Simulation summary

r2SCAN+rVV10 gives perovskite-structured CaZrO$_3$ (P21/m phase, (001) film, biaxial strain of -1%) (remark: not checked against measurements) an avg. bond distance for Ca of 2.424 Å, a min. Ca bond length of 2.300 Å, an effective coordination number (ECoN) of Ca of 6.3, a maximum atomic displacement of Ca relative to its ideal position of 0.32 Å, an avg. bond distance for Zr of 2.091 Å and a min. Zr bond length of 2.077 Å.
r2SCAN+rVV10 gives the rock-salt phase of CaO (stress-free, space group Fm-3m) (remark: not checked against measurements) an avg. bond distance for Ca of 2.388 Å and an effective coordination number (ECoN) of Ca of 6.